Calculated properties

formula; system; theory; remark; C 1s CLS w.r.t. C coordinated to 3 H and 1 N in a free Sn(NMe2)4 molecule [eV]
α-cristobalite SiO2(101) with 4.9 single silanols per nm²; "C atom (in C4H13N2Sn; bonded to 3 H and N; one of 4 alike) of the adsorbed product of the step O-Sn(NMe2)3* → O-SnH(NMe2)2* + MeN=CH2 (earlier: Sn(NMe2)4 binds at O-H and loses NMe2 as HNMe2), coverage 0.61 per nm²"; PBEsol ΔSCF on r²SCAN+rVV10 geometries; "not checked against measurements; the product may have lower forms"; 0.62